{"compound": "Ca1 Ir1 Zn3", "space_group": "No. 129", "method": "r²SCAN", "electrons per atom (filled shells, Ir 5d)": 8.7, "band centre from the Fermi level (filled shells, Ir 5d) [eV]": -2.33, "electrons per atom (filled shells, Zn 3d)": 10, "band centre from the Fermi level (filled shells, Zn 3d) [eV]": -7.20}
{"compound": "ScNiRhAu", "space_group": "Pmmm", "method": "r²SCAN", "electrons per atom (filled shells, Au 5d)": 9.5, "band centre from the Fermi level (filled shells, Au 5d) [eV]": -5.21}
{"compound": "C₁₃H₈BBr₉N₆Pd", "space_group": "No. 2", "method": "r2SCAN+rVV10", "electrons per atom (filled shells, Pd 4d)": 8.8, "band centre from the valence band top (filled shells, Pd 4d) [eV]": -1.41, "electrons per atom (filled shells, B 2p)": 1.8, "band centre from the valence band top (filled shells, B 2p) [eV]": -5.40, "electrons per atom (filled shells, C 2p)": 2.6, "band centre from the valence band top (filled shells, C 2p) [eV]": -5.10}
{"compound": "Cu1 Ga8 Mg2", "space_group": "No. 123", "method": "r²SCAN", "electrons per atom (filled shells, Cu 3d)": 9.6, "band centre from the Fermi level (filled shells, Cu 3d) [eV]": -4.12, "electrons per atom (filled shells, Ga 4s)": 1.3, "band centre from the Fermi level (filled shells, Ga 4s) [eV]": -5.95, "electrons per atom (filled shells, Ga 4p)": 2.2, "band centre from the Fermi level (filled shells, Ga 4p) [eV]": -4.02}
{"compound": "Al2 Ga1 Li3 O6", "space_group": "No. 12", "method": "r²SCAN", "electrons per atom (filled shells, Ga 4s)": 0.5, "band centre from the valence band top (filled shells, Ga 4s) [eV]": -5.54, "electrons per atom (filled shells, Ga 4p)": 0.8, "band centre from the valence band top (filled shells, Ga 4p) [eV]": -3.53, "electrons per atom (filled shells, Al 3p)": 0.7, "band centre from the valence band top (filled shells, Al 3p) [eV]": -3.43}
{"compound": "NbW", "space_group": "Fd-3m", "method": "r²SCAN", "electrons per atom (filled shells, Nb 4d)": 4.3, "band centre from the Fermi level (filled shells, Nb 4d) [eV]": -2.01, "electrons per atom (filled shells, W 5d)": 4.9, "band centre from the Fermi level (filled shells, W 5d) [eV]": -2.19}
{"compound": "Bi1 Pt3 Sb1 Se2", "space_group": "No. 12", "method": "r²SCAN", "electrons per atom (filled shells, Pt 5d)": 8.9, "band centre from the Fermi level (filled shells, Pt 5d) [eV]": -3.64, "electrons per atom (filled shells, Bi 6s)": 1.9, "band centre from the Fermi level (filled shells, Bi 6s) [eV]": -11.23, "electrons per atom (filled shells, Bi 6p)": 2.9, "band centre from the Fermi level (filled shells, Bi 6p) [eV]": -3.70}
{"compound": "L10 PtZn", "method": "r²SCAN", "electrons per atom (filled shells, Pt 5d)": 9.3, "band centre from the Fermi level (filled shells, Pt 5d) [eV]": -3.38, "electrons per atom (filled shells, Zn 3d)": 10, "band centre from the Fermi level (filled shells, Zn 3d) [eV]": -7.41}
{"compound": "Cs1 Mo3 O8", "space_group": "No. 164", "method": "r2SCAN+U", "electrons per atom (filled shells, Cs 5p)": 6.0, "band centre from the valence band top (filled shells, Cs 5p) [eV]": -7.32, "electrons per atom (filled shells, Mo 4d)": 3.6, "band centre from the valence band top (filled shells, Mo 4d) [eV]": -4.55, "electrons per atom (filled shells, O 2p)": 4.8, "band centre from the valence band top (filled shells, O 2p) [eV]": -3.73}
{"compound": "RbYZnSe3", "space_group": "Cmcm", "method": "r2SCAN+rVV10", "electrons per atom (filled shells, Rb 4p)": 6.0, "band centre from the valence band top (filled shells, Rb 4p) [eV]": -10.40, "electrons per atom (filled shells, Y 4d)": 1.8, "electrons per atom (filled shells, Zn 3d)": 10, "band centre from the valence band top (filled shells, Zn 3d) [eV]": -6.42, "electrons per atom (filled shells, Se 4p)": 5.0}
{"compound": "F7 Fr3 Pd1", "space_group": "No. 127", "method": "r²SCAN", "electrons per atom (filled shells, Pd 4d)": 7.5, "band centre from the valence band top (filled shells, Pd 4d) [eV]": -4.06, "electrons per atom (filled shells, F 2p)": 5.6, "band centre from the valence band top (filled shells, F 2p) [eV]": -2.88}
{"compound": "B1 La1 P1 Rh3", "space_group": "No. 63", "method": "r²SCAN", "electrons per atom (filled shells, B 2p)": 2.3, "band centre from the Fermi level (filled shells, B 2p) [eV]": -4.81, "electrons per atom (filled shells, P 3p)": 3.4, "band centre from the Fermi level (filled shells, P 3p) [eV]": -4.99}
{"compound": "C₁₀H₁₂CoN₆O₆", "space_group": "No. 15", "method": "r2SCAN+rVV10", "electrons per atom (filled shells, Co 3d)": 7.2, "band centre from the valence band top (filled shells, Co 3d) [eV]": -1.77, "electrons per atom (filled shells, C 2p)": 2.2, "band centre from the valence band top (filled shells, C 2p) [eV]": -6.32, "electrons per atom (filled shells, O 2p)": 4.8, "band centre from the valence band top (filled shells, O 2p) [eV]": -4.57}
{"compound": "B4 Fe2 Rh3 Y2", "space_group": "No. 69", "method": "r²SCAN", "electrons per atom (filled shells, B 2p)": 2.5, "band centre from the Fermi level (filled shells, B 2p) [eV]": -4.06}
{"compound": "Ag3 Bi2 Fr1 K2", "space_group": "No. 166", "method": "r2SCAN+rVV10", "electrons per atom (filled shells, K 3p)": 6.0, "band centre from the valence band top (filled shells, K 3p) [eV]": -14.58, "electrons per atom (filled shells, Ag 4d)": 9.9, "band centre from the valence band top (filled shells, Ag 4d) [eV]": -3.94, "electrons per atom (filled shells, Bi 6s)": 1.8, "band centre from the valence band top (filled shells, Bi 6s) [eV]": -10.10}
{"compound": "Ba7 Fe5 Ge2 O20", "space_group": "No. 166", "method": "r2SCAN+U", "electrons per atom (filled shells, Ba 5p)": 5.9, "band centre from the Fermi level (filled shells, Ba 5p) [eV]": -11.23, "electrons per atom (filled shells, Fe 3d)": 5.7, "band centre from the Fermi level (filled shells, Fe 3d) [eV]": -6.02, "electrons per atom (filled shells, Ge 4s)": 0.5, "band centre from the Fermi level (filled shells, Ge 4s) [eV]": -7.51}
{"compound": "Fr1 Rb1 Se2", "space_group": "No. 189", "method": "r2SCAN+rVV10", "electrons per atom (filled shells, Rb 4p)": 6.0, "band centre from the valence band top (filled shells, Rb 4p) [eV]": -11.03, "electrons per atom (filled shells, Se 4p)": 4.8, "band centre from the valence band top (filled shells, Se 4p) [eV]": -1.64}
{"compound": "Sr6ScGa(BO3)6", "space_group": "R-3", "method": "r²SCAN", "electrons per atom (filled shells, B 2p)": 1.0, "band centre from the valence band top (filled shells, B 2p) [eV]": -4.06, "electrons per atom (filled shells, O 2p)": 5.0, "band centre from the valence band top (filled shells, O 2p) [eV]": -2.34}
{"compound": "Pt4Ga3Al", "space_group": "R3", "method": "r²SCAN", "electrons per atom (filled shells, Al 3p)": 2.1, "band centre from the Fermi level (filled shells, Al 3p) [eV]": -4.75}
{"compound": "Li2 Np1 Se4 Sn1", "space_group": "No. 10", "method": "r²SCAN", "electrons per atom (filled shells, Np 6d)": 2.3, "electrons per atom (filled shells, Np 5f)": 4.0, "band centre from the valence band top (filled shells, Np 5f) [eV]": -1.64, "electrons per atom (filled shells, Sn 5s)": 1.9, "band centre from the valence band top (filled shells, Sn 5s) [eV]": -5.54, "electrons per atom (filled shells, Sn 5p)": 1.7}
{"compound": "N1 Nb4 Ni2", "space_group": "No. 227", "method": "r²SCAN", "electrons per atom (filled shells, Nb 4d)": 4.1, "band centre from the Fermi level (filled shells, Nb 4d) [eV]": -2.38, "electrons per atom (filled shells, Ni 3d)": 8.8, "band centre from the Fermi level (filled shells, Ni 3d) [eV]": -2.17, "electrons per atom (filled shells, N 2p)": 4.0, "band centre from the Fermi level (filled shells, N 2p) [eV]": -5.89}
{"compound": "Hf2 La1 Zn9", "space_group": "No. 166", "method": "r²SCAN", "electrons per atom (filled shells, La 5d)": 3.3, "band centre from the Fermi level (filled shells, La 5d) [eV]": -2.31, "electrons per atom (filled shells, La 4f)": 0.2, "band centre from the Fermi level (filled shells, La 4f) [eV]": -1.49, "electrons per atom (filled shells, Hf 5d)": 3.6, "band centre from the Fermi level (filled shells, Hf 5d) [eV]": -1.72}
{"compound": "Cl6 Ga1 Na1 Th1", "space_group": "No. 102", "method": "r2SCAN+rVV10", "electrons per atom (filled shells, Ga 4s)": 1.9, "band centre from the valence band top (filled shells, Ga 4s) [eV]": -2.25, "electrons per atom (filled shells, Ga 4p)": 0.8, "electrons per atom (filled shells, Th 6d)": 2.0, "electrons per atom (filled shells, Th 5f)": 0.6, "band centre from the valence band top (filled shells, Th 5f) [eV]": -2.22}
{"compound": "Sr2PdCuGa4", "space_group": "Amm2", "method": "r²SCAN", "electrons per atom (filled shells, Pd 4d)": 9.3, "band centre from the Fermi level (filled shells, Pd 4d) [eV]": -3.58, "electrons per atom (filled shells, Cu 3d)": 9.7, "band centre from the Fermi level (filled shells, Cu 3d) [eV]": -3.49, "electrons per atom (filled shells, Ga 4s)": 1.3, "band centre from the Fermi level (filled shells, Ga 4s) [eV]": -6.16}
{"compound": "La4 Ni1 Pt2", "space_group": "No. 12", "method": "r²SCAN", "electrons per atom (filled shells, La 5d)": 2.1, "band centre from the Fermi level (filled shells, La 5d) [eV]": -2.09, "electrons per atom (filled shells, La 4f)": 0.2, "band centre from the Fermi level (filled shells, La 4f) [eV]": -2.26, "electrons per atom (filled shells, Ni 3d)": 8.9, "band centre from the Fermi level (filled shells, Ni 3d) [eV]": -1.80}
{"compound": "Ca2 Mg1 O6 Te1", "space_group": "No. 12", "method": "r²SCAN", "electrons per atom (filled shells, Te 5s)": 0.6, "band centre from the valence band top (filled shells, Te 5s) [eV]": -8.95, "electrons per atom (filled shells, Te 5p)": 1.2, "band centre from the valence band top (filled shells, Te 5p) [eV]": -5.10, "electrons per atom (filled shells, O 2p)": 5.2, "band centre from the valence band top (filled shells, O 2p) [eV]": -2.01}
{"compound": "Y10Ga3As3", "space_group": "P-62m", "method": "r²SCAN", "electrons per atom (filled shells, As 4s)": 1.5, "band centre from the Fermi level (filled shells, As 4s) [eV]": -11.29, "electrons per atom (filled shells, As 4p)": 3.9, "band centre from the Fermi level (filled shells, As 4p) [eV]": -3.34}
{"compound": "La1 Mn1 Si1", "space_group": "No. 129", "method": "r²SCAN", "electrons per atom (filled shells, Si 3p)": 3.3, "band centre from the Fermi level (filled shells, Si 3p) [eV]": -2.50}
{"compound": "Cu9 Mn3 P7 Pr2", "space_group": "No. 174", "method": "r²SCAN", "electrons per atom (filled shells, Pr 5d)": 2.4, "band centre from the Fermi level (filled shells, Pr 5d) [eV]": -3.95, "electrons per atom (filled shells, Mn 3d)": 5.6, "band centre from the Fermi level (filled shells, Mn 3d) [eV]": -3.56, "electrons per atom (filled shells, Cu 3d)": 9.7, "band centre from the Fermi level (filled shells, Cu 3d) [eV]": -3.87}
{"compound": "Co1 Ni4 O8", "space_group": "No. 12", "method": "r2SCAN+U", "electrons per atom (filled shells, Ni 3d)": 8.0, "band centre from the Fermi level (filled shells, Ni 3d) [eV]": -3.79, "electrons per atom (filled shells, Co 3d)": 7.2, "band centre from the Fermi level (filled shells, Co 3d) [eV]": -2.12, "electrons per atom (filled shells, O 2p)": 4.9, "band centre from the Fermi level (filled shells, O 2p) [eV]": -3.63}
{"compound": "Au2 Bi2 Pd1", "space_group": "No. 12", "method": "r²SCAN", "electrons per atom (filled shells, Pd 4d)": 9.4, "band centre from the Fermi level (filled shells, Pd 4d) [eV]": -2.94, "electrons per atom (filled shells, Au 5d)": 9.7, "band centre from the Fermi level (filled shells, Au 5d) [eV]": -4.52, "electrons per atom (filled shells, Bi 6s)": 1.9, "band centre from the Fermi level (filled shells, Bi 6s) [eV]": -10.98}
{"compound": "Ba3 P1 Sb1", "space_group": "No. 65", "method": "r2SCAN+rVV10", "electrons per atom (filled shells, P 3p)": 5.0, "band centre from the valence band top (filled shells, P 3p) [eV]": -1.47}